First-principles data

Compound, Space group, Case, Method, Result
TiCu2Sb, P4/mmm, -, DFT-r2SCAN, cell length a 3.907 Å; cell length c 4.011 Å
In3AuYb3Ge2, No. 189, "(10-10) face, film thickness 6.3 Å", DFT-PBEsol, mean density of states in a window of roughly ±0.2 eV centred on EF 2.913 states/eV per atom
AlIn2As3, No. 20, "(110) face, film thickness 11.3 Å", HISS, calculated smallest valence-to-conduction band gap at the same k-point 1.640 eV
CuIr, -, "(100) film, roughly 11 Å in thickness, a {111} face of the cubic parent, outermost copper substituted with aluminum", HISS, calculated Eg 0.00 eV
Rh3Cr, No. 221, "(111) face, film thickness 6.5 Å", DFT (LDA), net magnetic moment μ 0.08 μB per atom
Nb11Hf, No. 65, "(010) face, film thickness 13.9 Å", DFT-r2SCAN, average distance from each atom to its closest neighbor 2.780 Å; z_max − z_min of the slab's atomic positions 11.58 Å; shortest interatomic distance d_min 2.737 Å
Cd3Mg2SSe4, No. 44, -, DFT-HSE06, calculated largest energy gap near the Fermi level 2.327 eV; calculated electronic gap between occupied and empty levels 2.327 eV
Ca4Sn2N, I41/amd, "C substituting for N, 1 in 4", r2SCAN+SOC, mean density of states in a window of roughly ±0.4 eV centred on EF 0.435 states/eV per atom